Calculated properties

Al5CoFe4 (P4/mmm)
functional: BEEF-vdW
formation energy from the elements: -0.4 eV/atom

Ca2Li5Al2 (P4/mmm)
functional: DFT (LDA)
formation energy from the elements: 0.0 eV/atom

Sn7Si (Cm)
functional: AM05
formation energy from the elements: 0.1 eV/atom

ScCuSeTe (R3m)
functional: PET-OMat-S (machine-learned potential)
formation energy from the elements: -0.8 eV/atom

Mg3CdO4 (R-3m)
functional: MS-PBEl
remark: doubtful: it includes the strain energy of another functional's geometry
formation energy from the elements: -2.2 eV/atom

BiK2RbCs3As (P3m1)
functional: r²SCAN+D3(BJ)
remark: doubtful: it includes the strain energy of another functional's geometry
formation energy from the elements: -0.5 eV/atom

V2CrS6 (C2/m)
functional: MACE-MPA-0 (machine-learned potential)
remark: doubtful: it includes the strain energy of another functional's geometry
formation energy from the elements: -0.7 eV/atom

Co2TiZr (P4/mmm), P4/mmm order with 67% unlike pairs
functional: DFT (r2SCAN)
formation energy from the elements: -0.4 eV/atom

Al2In2NP3 (Pmm2)
functional: hybrid DFT (HSE06)
remark: doubtful: it includes the strain energy of another functional's geometry
formation energy from the elements: -0.5 eV/atom

AuPO2 (Pm)
functional: PBEsol+D3(BJ)
remark: doubtful: it includes the strain energy of another functional's geometry
formation energy from the elements: -1.0 eV/atom

In2AuAgS4 (P222_1)
functional: DFT (LDA)
remark: doubtful: it includes the strain energy of another functional's geometry
formation energy from the elements: -0.5 eV/atom

Sn4CuLiTiHf (Pmm2)
functional: PET-OMat-S (machine-learned potential)
formation energy from the elements: -0.2 eV/atom